First-principles data

HSE06 hybrid DFT predicts that HfTaAl (space group Ima2) (on the lattice of HfTaGa) has a theoretical band-gap energy of 0.00 eV.
DFT (PBEsol) gives LiScAuGa (space group F-43m) an elastic tensor component C44 of 86.95 GPa, a Poisson's ratio from the Hill-averaged bulk and shear moduli of 0.272, a vL (polycrystal) of 4.540 km/s, a transverse wave speed cT in a polycrystalline solid of 2.542 km/s and a Debye temperature derived from elastic moduli of 335.1 K.